DFT results

When IrBr3 in C2/m, No. 12 is calculated with r2SCAN+rVV10, the theoretical density is 6.85 g/cm^3, the energy above the convex hull of competing phases is -138 meV/atom and the cohesive energy per atom is 3.40 eV per atom. In experiments on it, the density is 6.82 g/cm³ (monoclinic, 298 K) and the cohesive energy is 3.06 eV per atom (heats of formation).
When TiNb2Re in F-43m, No. 216 is calculated with DFT-r2SCAN, the theoretical density is 10.60 g/cm^3, the cohesive energy per atom is 6.46 eV per atom and the DOS at the Fermi level is 1.11 per eV per atom.
When Li9Zn2P2F7 in Cmcm, No. 63 is calculated with DFT-r2SCAN, the theoretical density is 3.02 g/cm^3, the energy above the convex hull of competing phases is 41 meV/atom and the cohesive energy per atom is 3.88 eV per atom.
We ran DFT-r2SCAN on KNaCdO2 in C2/c, No. 15 and found that its theoretical density is 4.00 g/cm^3, its energy above the convex hull of competing phases is 1 meV/atom and its cohesive energy per atom is 3.06 eV per atom.